DFT results

DD-r²SCAN predicts that Al on Y's site next to interstitial H in cubic Y2O3 (Ia-3) (in its lowest form at each charge) (remark: the pair may not be bound; not checked against measurements) has a transition level (1+/1-) above Ev of 4.49 eV, a rate of change with pressure of ET − EV for the (+1/-1) level of -13 meV/GPa and a pressure coefficient of the (+1/-1) transition level relative to the conduction band, as depth below the CBM of 42 meV/GPa.
DFT-r2SCAN gives hydrogen interstitial defect in amorphous In-Ga-Zn oxide of metal composition In:Ga:Zn = 3:1:2 (simulation cell of 168 atoms, sample ID 7, Fermi level at the conduction band bottom, energies vs. ½H2) (remark: a learned potential made the glass; the activation energy is too high, to judge by measurements) a combined formation (lowest) and long-range migration energy, E_f + Eb, in the +1 charge state of 0.04 eV.
DFT-HSE06 gives the F-vacancy pair (F_O–Va_O) in low quartz (SiO2) (charge 0, spin 1/2, about C1 symmetry, nucleus: F with 1 Si at 1.59 Å, part of the defect, 2.83 Å from the atom with the most spin) (remark: in a test radical the isotropic part was over 25% off the all-electron value) a principal fluorine-19 hyperfine coupling closest to zero of 23.7 MHz, an intermediate-magnitude principal value of the ¹⁹F hyperfine tensor of 25.2 MHz, a largest-magnitude ¹⁹F HFC tensor principal component of 43.9 MHz and a core contribution to the ¹⁹F Fermi-contact hyperfine coupling of -3.48 MHz.
transition-state theory on ωB97M-V//PBE0-D3(BJ) predicts that the gas-phase reaction SbH2(NHMe) → SbH3 + HN=CH2 (remark: not checked against measurements) has a log10 of the high-pressure-limit unimolecular rate constant k∞ in s⁻¹ at 200 °C of -20.9, a log10 of the high-pressure-limit unimolecular rate constant k∞ in s⁻¹ at 300 °C of -14.9 and a log10 of the high-pressure-limit unimolecular rate constant k∞ in s⁻¹ at 400 °C of -10.7.
DFT-PBEsol gives an ordered alloy with Bi substituting for 1 of 16 Si atoms in Si (Fd-3m, #227) (charge-neutral Si15Bi cell with F-43m symmetry, under [111] uniaxial tensile stress, remaining stresses zero) a true stress σ at a tensile strain of 1% of 1.19 GPa, a true stress σ at a tensile strain of 2.5% of 3.04 GPa, a true stress σ at a tensile strain of 5% of 6.33 GPa, a true stress σ at a tensile strain of 7.5% of 9.54 GPa, a true stress σ at a tensile strain of 10% of 12.4 GPa and a true stress σ at a tensile strain of 12.5% of 14.4 GPa.
r²SCAN+rVV10 gives one Ni atom on suspended single-layer h-BN with a double vacancy (in its adsorbed configuration) a Bader charge on the Ni atom of 0.68 e, a Hirshfeld magnetic moment of Ni of 1.36 Bohr magnetons, a net spin moment of 2 Bohr magnetons, a minimum Ni–N distance of 1.86 Å and a minimum Ni–B distance of 2.11 Å.
r²SCAN+rVV10//rev-vdW-DF2 predicts that the reaction Mo(N(CH3)2)2(NH3)* → Mo(HN(CH3)2)(N(CH3)2)(NH2)* on Mo/N-terminated β-Mo2N(001) (remark: this method puts whole depositions too far uphill) has a reaction energy for separately adsorbed reactants and products of 0.00 eV.
r²SCAN+rVV10//rev-vdW-DF2 gives the reaction Ti(N(CH3)2)(NH2)* → Ti(N(CH3)2)* + NH2* on N/Ti-terminated TiN(100) (remark: this method puts whole depositions too far uphill) a reaction energy for separately adsorbed reactants and products of 1.86 eV.
r²SCAN+rVV10 predicts that the reaction Si-H + HF → Si-F + H2 of one molecule with one Si-H bond in hydrogenated amorphous silicon nitride (SiN:H) with 20% H (modelled as Si44N62H26) (at one 1.47 Å bond picked as typical, with the attacked Si bonded to H at 1.47, N at 1.74, N at 1.75 and N at 1.77 Å, and the leaving H to 1 Si, with the molecule beside it, before it reacts) (remark: the glass is a bond-switching model) has a distance between the attacked Si and the leaving H of 1.47 Å, a Si–F distance (attacked atom to the molecule's F) of 3.27 Å, a distance between the F of the molecule and the transferred H of 0.99 Å and a H–H distance between the leaving and transferred atoms of 2.62 Å.
ωB97M(2)//PBE0-D3(BJ) predicts that the gas-phase reaction BH2I → BI + H2 (remark: the same calculation in ωB97M-V missed its lab check on main-group barriers) has an activation enthalpy of an individual reaction step at 298 K of 369.1 kJ/mol.
DFT-r2SCAN predicts that Mo at the coincidence interface of Ru(0001) with Al-terminated α-Al2O3(0001) (most stable site, one solute atom per 0.76 nm², matched at 3:1 surface cells, rotated by 30°, Al2O3 strained by -1.6% and -1.6%) (remark: an idealized interface, with no sites tried inside the Al2O3) has a distance from the Mo solute to the nearest Ru atom of 2.61 Å and a Voronoi volume of the Mo solute of 13.6 Å³.
r²SCAN+rVV10 gives a free-standing (011) slab of monoclinic (P21/c) HfO2 with 8 cation layers (1 × (2 N replacing 3 O) per surface in a 37 Å² cell) (remark: not checked against measurements) an average surface M–N_3c bond length of 2.13 Å, a ⟨q_Bader⟩ of surface N_3c of -1.72 e, an average surface M–O_3c bond length of 2.12 Å and a ⟨q_Bader⟩ of surface O_3c of -1.33 e.
r²SCAN+rVV10 predicts that the 180° domain wall on (110) in polar orthorhombic (Pca21) Hf0.5Zr0.5O2 (with the tetragonal pattern reversed and the polar layers in register, cations ordered in planes that alternate along c) (remark: not checked against measurements) has a calculated energy gap (of a single domain, on the supercell's k-mesh) of 4.5 eV, a calculated energy gap (with the walls, on the supercell's k-mesh) of 4.5 eV, a valence-band edge shift with respect to the single domain of -0.02 eV and a conduction band edge energy referenced to the single-domain conduction band edge of 0.00 eV.
optB88-vdW//rev-vdW-DF2 gives the surface reaction C2H2(ads) + O(ads) → CHC(ads) + OH(ads) on Cu(111) (remark: not checked against measurements) a reaction energy for separately adsorbed reactants and products of 0.07 eV.
ωB97M-V//ωB97X-D3(BJ) gives gas-phase elimination of an atomic oxygen anion from PO2(OH)⁻ to leave PO(OH) (remark: not checked against measurements) a fragmentation energy at 0 K of 4.68 eV.
rev-vdW-DF2 gives AlF2I* dissociation to AlFI* + F* on the NiAl(110) surface exposing both Al and Ni (remark: this method missed its lab check; the top lies below the separated reactants or products) a transition-state energy relative to the gas-phase reactant of -1.31 eV.
r²SCAN + defect scattering theory gives a vacant Ti site (Va_Ti) in TiSi2 (Fddd, #70) (lattice parameters ordered a < b < c) (remark: not checked against measurements) a Tr(Δρ0)/(3c) (c → 0) of 33.2 μΩ cm per at.%, a dρ_0,a/dc (c → 0) of 33.0 μΩ cm per at.%, a dρ_0,b/dc (c → 0) of 30.4 μΩ cm per at.% and a specific residual resistivity along the c axis (dilute limit) of 36.2 μΩ cm per at.%.
DFT-r2SCAN gives an O vacancy with one H inside, in amorphous InGaO (cation ratio In:Ga = 1:5) (-1 charge state, H–Ga bond lengths 1.62 Å and 1.80 Å, shortest H···O distance 2.56 Å) (remark: a learned potential made the glass; this method's wavenumbers just missed their lab check) a maximum harmonic vibrational wavenumber of H of 1792 cm^-1 and a Bader charge on H of -0.45 e.
HISS gives F in an interstitial position (F_i) in monoclinic ZrO2 (net spin moment: 2 μB for charge +1, 1 μB for charge 0, metastable defect configuration for charge +1) (remark: the same atoms are lower as another defect) a mass-weighted atomic displacement between the relaxed +1 and 0 charge states of 2.68 amu^½ Å and a ΔR_max between charge states +1 and 0 of 0.16 Å.
optB88-vdW//rev-vdW-DF2 predicts that the reaction CH3OH* → CH2OH* + H* on Ru(0001) (remark: not checked against measurements) has a reaction energy for separately adsorbed reactants and products of -0.10 eV.
DFT-PBEsol predicts that Lu2Au (Pnma, #62) (r2SCAN-relaxed structure, b < a < c) has a specific Sharvin conductance, (111) plane of 0.271 ×10¹⁵ S/m².
r²SCAN-D4/SMD//B3LYP-D4 with 12 explicit outer waters predicts that the aqueous equilibrium [CoCl2(H2O)4] ⇌ [CoCl2(OH)(H2O)2]⁻ + H2O + H⁺ (remark: the same calculation in ωB97M-V/SMD missed its lab check; the method's mean absolute error on like measurements is 2.6 log units) has a −log Ka at 25 °C of 6.1.
scalar-relativistic ωB97M-V predicts that a free pair of neutral helium and tantalum atoms (spin-polarized (unrestricted), lowest state found) (remark: unlike r2SCAN's) has a number of excess majority-spin electrons at a distance of 0.4 Å of 3, a number of excess majority-spin electrons at a distance of 0.7 Å of 1, a number of excess majority-spin electrons at a distance of 0.8 Å of 1, a number of excess majority-spin electrons at a distance of 1.6 Å of 3 and a number of excess majority-spin electrons at a distance of 1.8 Å of 3.
scalar-relativistic ωB97M-V gives a free pair of neutral phosphorus and rubidium atoms (ΔE = E_pair − ΣE_atom, lowest electronic state identified) (remark: not checked against measurements) a two-body interaction energy at 1.1 Å separation of 78.94 eV, a two-body interaction energy at 1.2 Å separation of 52.39 eV, a two-body interaction energy at 1.3 Å separation of 34.63 eV, a two-body interaction energy at 1.4 Å separation of 22.89 eV, a two-body interaction energy at 1.5 Å separation of 15.18 eV and a two-body interaction energy at 1.6 Å separation of 10.11 eV.